We ran GGA-PBEsol on MgZnO2 [P3m1] (-1.5% biaxial strain in the (0001) plane) and found that its lattice constant a is 3.218 Å, its lattice constant c is 5.214 Å, its density is 4.320 g/cm³, its mean distance to the nearest neighbour is 1.962 Å, its shortest distance from Mg to its first shell of neighbours is 1.952 Å and its longest distance from Mg to its first shell of neighbours is 1.980 Å.

When Eu7F12ClBr [P-6] is calculated with PBE+U, the largest spin moment on one atom is 6.740 μB.

We ran PET-MAD-S 1.6 (machine-learned potential) on Ag$_6$STeBr$_2$ [C2] (remark: doubtful: it relaxed to a cell whose proportions differ from the given one's by over 8%; without LO-TO splitting) and found that its top optical phonon is 286 cm-1.

We ran LAK on Ga$_4$Sb$_3$Bi [P$\bar{4}$m2] (using the Ga$_4$As$_3$Bi cell parameters) and found that its calculated smallest direct gap is 0.964 eV.

We ran PET-OMat-S (machine-learned potential) on NiCu$_7$ [Fm$\bar{3}$m] (+1% biaxial strain parallel to (001)) and found that its volume is 11.7 Å³/atom.

We ran GGA-PBEsol on a sheet of WMoTe4 (+2% biaxial strain in its plane) and found that its work function is 4.59 eV.

When HfMoN2 [P-6m2] (+2.4% biaxial strain in the (11-20) plane) is calculated with GGA-PBE, the density of states within about 0.2 eV of the Fermi level is 0.391 states/eV per atom and the mean in-plane stress, positive in tension is 14.39 GPa.

We ran PW91 on NbAs [P63mc] (remark: doubtful) and found that its density of states within about 0.2 eV of the Fermi level is 0.638 states/eV per atom.

When SnSi$_3$O$_8$ [C2] is calculated with SevenNet-0 (machine-learned potential), the shear modulus (Hill average) is 24.60 GPa and the Young's modulus (Hill average) is 43.61 GPa.

We ran GGA-PBEsol on HfZrO4 [P-4m2] (+4.5% shear strain between [001] and [110]) and found that its lowest optical phonon at the zone centre (negative if imaginary) is 104.3 cm⁻¹, its mean electronic relative permittivity is 5.347 and its long-wavelength refractive index (mean over directions) is 2.312.

When Mg$_2$CdSn$_5$O$_8$ [Pm] is calculated with r2SCAN+D3(BJ), the lattice constant a is 7.972 Å, the lattice constant b is 3.605 Å, the lattice constant c is 9.720 Å, the density is 5.406 g/cm³, the mean distance to the nearest neighbour is 2.091 Å and the β of the conventional cell is 104.0 °.

We ran PET-MAD-S 1.6 (machine-learned potential) on Ge$_2$Si [I$\bar{4}$m2] (-2% biaxial strain parallel to (110)) and found that its volume is 21.4 Å³/atom.

When Al2NP [P-6m2] is calculated with optB88-vdW, the hole mass (harmonic mean over directions) is 1.305 m_e.

We ran GGA-PBE on Li$_2$PbNSb [P4/mmm] and found that its volume is 18.3 Å³/atom.

When a sheet of Cr3CoS4Br4 (+2.4% uniaxial strain along a shortest lattice vector) is calculated with GGA-PBEsol, the transverse strain in the plane is -0.258 %.

We ran r²SCAN on Zn$_2$PI [R$\bar{3}$m] and found that its density of states within about 0.2 eV of the Fermi level is 0.181 states/eV per atom and its mean Fermi velocity is 5.618 10⁵ m/s.